DFT results

Compound; System; Method; Remark; Shortest bond from adsorbate O to surface Ru [Å]
O2 adsorbed on Ru(0001), with a quarter layer of O in hcp hollows (2×2); coverage 0.99 per nm², intact; rev-vdW-DF2; at best metastable, as a reacted form is lower in r2SCAN+rVV10; 1.96